First-principles data

DFT-r2SCAN predicts that Ca2ScSbO6 (P21/m) has an electron density of states mass of 0.56 m_e, an effective density of conduction states at 300 K of 1e+19 per cm³, a distance to the next conduction band of 1.62 eV, a hole mass of 1.5 m_e, a hole density of states mass of 3.9 m_e and an effective density of valence states at 300 K of 2e+20 per cm³.
DFT-r2SCAN gives Sr2Ca3P4 (P21/c) an electron density of states mass of 6.3 m_e, an effective density of conduction states at 300 K of 3.9e+20 per cm³, a distance to the next conduction band of 0.00 eV, a hole mass of 1.0 m_e, a hole density of states mass of 1.9 m_e and an effective density of valence states at 300 K of 6.5e+19 per cm³.
DFT-r2SCAN gives NaLu(CO3)2 (C2/c) an electron density of states mass of 2.2 m_e, an effective density of conduction states at 300 K of 8.5e+19 per cm³, a distance to the next conduction band of 0.37 eV, a hole mass of 7.7 m_e, a hole density of states mass of 14 m_e and an effective density of valence states at 300 K of 1.3e+21 per cm³.
DFT-r2SCAN predicts that Hf(Se2O5)(SeO4) (Cc) has an electron density of states mass of 8.1 m_e, an effective density of conduction states at 300 K of 5.8e+20 per cm³, a distance to the next conduction band of 0.00 eV, a hole mass of 6.4 m_e, a hole density of states mass of 12 m_e and an effective density of valence states at 300 K of 1.1e+21 per cm³.
DFT-r2SCAN predicts that osarsite (OsAsS) has an electron density of states mass of 1.4 m_e, an effective density of conduction states at 300 K of 4.4e+19 per cm³, a distance to the next conduction band of 0.02 eV, a hole mass of 1.2 m_e, a hole density of states mass of 4.3 m_e and an effective density of valence states at 300 K of 2.2e+20 per cm³.
DFT-r2SCAN predicts that Ca2CuO2I (R-3m) has an electron density of states mass of 2.6 m_e, an effective density of conduction states at 300 K of 1.1e+20 per cm³, a distance to the next conduction band of 1.50 eV, a hole mass of 2.1 m_e, a hole density of states mass of 2.8 m_e and an effective density of valence states at 300 K of 1.1e+20 per cm³.
DFT-r2SCAN gives K3ScSi2O7 (P63/mmc) an electron density of states mass of 0.65 m_e, an effective density of conduction states at 300 K of 1.3e+19 per cm³, a distance to the next conduction band of 0.45 eV, a hole mass of 2.0 m_e, a hole density of states mass of 3.6 m_e and an effective density of valence states at 300 K of 1.7e+20 per cm³.
r2SCAN+rVV10 gives Li2PoBr6 (P-31m) an electron density of states mass of 1.4 m_e, an effective density of conduction states at 300 K of 4e+19 per cm³, a distance to the next conduction band of 0.06 eV, a hole mass of 2.0 m_e, a hole density of states mass of 4.2 m_e and an effective density of valence states at 300 K of 2.2e+20 per cm³.
r2SCAN+rVV10 gives K3YNp2S6 (C2/m) an electron density of states mass of 0.72 m_e, an effective density of conduction states at 300 K of 1.5e+19 per cm³, a distance to the next conduction band of its spin of 0.49 eV, a distance to the conduction bottom of the other spin of 0.36 eV, a hole mass of 1.4 m_e and a hole density of states mass of 1.6 m_e.
DFT-r2SCAN gives NaLiNpF6 (P-31c) an electron density of states mass of 42 m_e, an effective density of conduction states at 300 K of 6.8e+21 per cm³, a distance to the next conduction band of its spin of 0.12 eV, a hole density of states mass of 36 m_e, an effective density of valence states at 300 K of 5.5e+21 per cm³ and a distance to the next valence band of its spin of 0.04 eV.
r2SCAN+U predicts that Rb3NaMn2O8 (P-3m1) has an electron density of states mass of 2.7 m_e, an effective density of conduction states at 300 K of 1.1e+20 per cm³, a distance to the next conduction band of its spin of 0.06 eV, a distance to the conduction bottom of the other spin of 0.92 eV, a hole mass of 5.6 m_e and a hole density of states mass of 3.6 m_e.
r2SCAN+rVV10 predicts that BaMn2Bi2 (I4/mmm) has an electron density of states mass of 0.77 m_e, an effective density of conduction states at 300 K of 1.7e+19 per cm³, a distance to the next conduction band of its spin of 0.02 eV, a hole mass of 0.58 m_e, a hole density of states mass of 1.5 m_e and an effective density of valence states at 300 K of 4.7e+19 per cm³.